the reaction Co(iPr-dad)2* → Co(CH3CH(CH3)NCHCNCH(CH3)CH3)(iPr-dad)* + H* on Si-terminated CoSi2(111) precovered with 0.7 iPr-dad per nm² (1.49 nm² cell, iPr-dad: 1,4-diisopropyl-1,4-diazabutadiene) was studied in harmonic transition-state theory on rev-vdW-DF2 (remark: this method missed its lab check on clean surfaces' barriers; may be too fast, as any rise to the separated fragments isn't counted), where its log10(k_1/s⁻¹), forward step, T = 200 °C equals 2.2, its log10(k_1/s⁻¹), forward step, T = 300 °C equals 3.7 and its log10(k_1/s⁻¹), forward step, T = 400 °C equals 4.8. the dissociation of adsorbed CH3CH(CH2)NC(CH2)NCH(CH3)CH3 into adsorbed CH3CH(CH3)NC(CH2)NCH(CH2)CH2 and H on Ni/Si-terminated NiSi(010) (b < a < c setting) was studied in harmonic transition-state theory on r2SCAN+rVV10//rev-vdW-DF2 (remark: the same calculation in rev-vdW-DF2 missed its lab check on barriers; the surface itself rearranges), where its log10(k_1/s⁻¹), forward step, T = 200 °C equals 3.0, its log10(k_1/s⁻¹), forward step, T = 300 °C equals 4.7 and its log10(k_1/s⁻¹), forward step, T = 400 °C equals 5.9. the reaction RhCp(CO)2* → Rh(cyclo[CCHCHCHCH])(CO)2* + H* on Rh(111) precovered with 7.6 CO per nm² (1.57 nm² cell) was studied in harmonic transition-state theory on RPBE//rev-vdW-DF2 (remark: may be too fast, as any rise to the separated fragments isn't counted), where its log10(k_1/s⁻¹), forward step, T = 200 °C equals -2.7, its log10(k_1/s⁻¹), forward step, T = 300 °C equals 0.0, its log10(k_1/s⁻¹), forward step, T = 400 °C equals 1.9 and its log10(s_r) at 300 °C, with s_r the reactive sticking coefficient without blocking by the layer equals -19.1. the reaction Ir(hfac)(a) → Ir(CF3C(O)CC(CF3)O)(a) + H(a) on Ir(100) (hfac: hexafluoroacetylacetonate) was studied in harmonic transition-state theory on rev-vdW-DF2 (remark: this method missed its lab check on barriers), where its log10(k_1/s⁻¹), forward step, T = 200 °C equals 6.3, its log10(k_1/s⁻¹), forward step, T = 300 °C equals 7.6, its log10(k_1/s⁻¹), forward step, T = 400 °C equals 8.6 and its log10 of the site-normalized backward rate constant in s⁻¹ at unit coverages, 300 °C equals 2.9. Within harmonic transition-state theory on r2SCAN+rVV10//rev-vdW-DF2, the reaction MoCp2Cl2* + H* → MoCpCl2* + CpH* on Mo(110) precovered with 11.4 H per nm² (cell cross-section 1.75 nm^2) (remark: the same calculation in rev-vdW-DF2 missed its lab check on clean surfaces' barriers; an adsorbed state may be short-lived; only an estimate, as no saddle converged; may be too fast, as any rise to the separated fragments isn't counted) is found to have a log10 of the forward rate constant in site⁻¹ s⁻¹ at 200 °C and unit coverages of 4.7, a log10 of the forward rate constant in site⁻¹ s⁻¹ at 300 °C and unit coverages of 6.4 and a log10 of the forward rate constant in site⁻¹ s⁻¹ at 400 °C and unit coverages of 7.6. the reaction Al(CH3CH(CH2)CH3)2(CH3)* → Al(CH3CH(CH2)CH3)(CH3)* + CH3CH(CH2)CH3* on Al-terminated D023-ZrAl3(110) was studied in harmonic transition-state theory on rev-vdW-DF2 (remark: this method missed its lab check on barriers; no saddle, as the path falls straight to the products), where its log10(k_1/s⁻¹), forward step, T = 200 °C equals 11.8, its log10(k_1/s⁻¹), forward step, T = 300 °C equals 12.0, its log10(k_1/s⁻¹), forward step, T = 400 °C equals 12.2, its log10 of the site-normalized backward rate constant in s⁻¹ at unit coverages, 300 °C equals 9.7 and its log10 of the reactive uptake coefficient per gas-surface collision at T = 300 °C equals 0.0. Within harmonic transition-state theory on r2SCAN+rVV10//rev-vdW-DF2, CH2CCH* dissociation to CHCCH* + H* on the TiN(100) surface exposing both N and Ti (remark: the same calculation in rev-vdW-DF2 missed its lab check on barriers) is found to have a log10(k_1/s⁻¹), forward step, T = 200 °C of -6.1, a log10(k_1/s⁻¹), forward step, T = 300 °C of -2.8, a log10(k_1/s⁻¹), forward step, T = 400 °C of -0.5 and a log10 of the site-normalized backward rate constant in s⁻¹ at unit coverages, 300 °C of 6.1. the reaction Al(dmap)I* → AlI* + dmap* on Al-terminated NiAl(100) (dmap: 1-dimethylamino-2-propoxide) was studied in harmonic transition-state theory on optB88-vdW//rev-vdW-DF2 (remark: the same calculation in rev-vdW-DF2 missed its lab check on barriers; the barrier may be far too high, as the path may not begin at the reactant's lowest pose; DFT didn't follow the whole path), where its log10(k_1/s⁻¹), forward step, T = 200 °C equals 5.4, its log10(k_1/s⁻¹), forward step, T = 300 °C equals 6.6, its log10(k_1/s⁻¹), forward step, T = 400 °C equals 7.5 and its log10 of the site-normalized backward rate constant in s⁻¹ at unit coverages, 300 °C equals 5.1. the reaction Al(CH3)2(Cp)* → Al(CH3)2* + (Cp)* on Al-terminated RuAl(100) was studied in harmonic transition-state theory on RPBE//rev-vdW-DF2 (remark: an adsorbate's ring lies on the surface, and has nearly left its metal), where its log10(k_1/s⁻¹), forward step, T = 200 °C equals 12.2, its log10(k_1/s⁻¹), forward step, T = 300 °C equals 12.5 and its log10(k_1/s⁻¹), forward step, T = 400 °C equals 12.6. the surface reaction Ru(C6H6)(chd)(ads) → Ru(C6H6)(ads) + chd(ads) on Ru(10-11) (chd: 1,3-cyclohexadiene) was studied in harmonic transition-state theory on rev-vdW-DF2 (remark: this method missed its lab check on barriers; the path may rise further; only an estimate, as no saddle converged), where its log10(k_1/s⁻¹), forward step, T = 200 °C equals 1.3, its log10(k_1/s⁻¹), forward step, T = 300 °C equals 3.4, its log10(k_1/s⁻¹), forward step, T = 400 °C equals 4.8 and its log10 of the reactive uptake coefficient per gas-surface collision at T = 300 °C equals 0.0. the Hf(NH)Br3* + H* → Hf(NH)Br2* + HBr* step on the (100) surface of HfN with mixed Hf/N termination was studied in harmonic transition-state theory on rev-vdW-DF2 (remark: this method missed its lab check on barriers; close to its periodic image, so may depend on the cell's size; freeing the products takes more than this barrier; the path's real top is probably higher; probably too high; only an estimate, as no saddle converged; a reactant or product has no intact minimum), where its log10 of the forward rate constant in site⁻¹ s⁻¹ at 200 °C and unit coverages equals -15.6, its log10 of the forward rate constant in site⁻¹ s⁻¹ at 300 °C and unit coverages equals -10.3 and its log10 of the forward rate constant in site⁻¹ s⁻¹ at 400 °C and unit coverages equals -6.6. the reaction CH2NH2* → CHNH2* + H* on Si/Ti-terminated Ti5Si3(0001) was studied in harmonic transition-state theory on r2SCAN+rVV10//rev-vdW-DF2 (remark: the same calculation in rev-vdW-DF2 missed its lab check on barriers; run without spin, with rev-vdW-DF2's change with spin added; the program warned about an electronic state; the barrier may be too low, as DFT didn't follow the whole path), where its log10(k_1/s⁻¹), forward step, T = 200 °C equals 3.5, its log10(k_1/s⁻¹), forward step, T = 300 °C equals 5.2, its log10(k_1/s⁻¹), forward step, T = 400 °C equals 6.5 and its log10 of the site-normalized backward rate constant in s⁻¹ at unit coverages, 300 °C equals -2.6.